Computed values

an intermediate of the gas-phase oxygen transfer Ir(CH2CHCH2)(CO)3 + N2O → IrO(CH2CHCH2)(CO)3 + N2, singlet, in which the incoming O or N is bound to a CO's carbon by ωB97X-D3(BJ) => N–O distance (bond broken in the reaction) 3.33 angstrom, Mayer bond order for the nitrogen–oxygen bond that undergoes cleavage in the reaction 0.00, distance between the Ir and O atoms that become bonded in the reaction 2.15 angstrom, MBO(Ir–O) for the bond formed during the reaction 0.46